antipolar orthorhombic (Pbca) HfO2 with Gd on 12.5% of the cation sites and compensating vacancies on 3.12% of the O sites, clamped to the polar phase's (111) plane at +2% biaxial strain, in its own lowest orientation, one quasi-random Hf28Gd4O62 cell
functional: HSE06 on r²SCAN+rVV10 geometries
remark: not checked against measurements; 4f levels left out
highest occupied energy level vs. that of the ferroelectric Pca2_1 film, aligned on the anions: -0.07 eV
conduction band minimum relative to that of the polar Pca21 film (aligned at the anions): 0.20 eV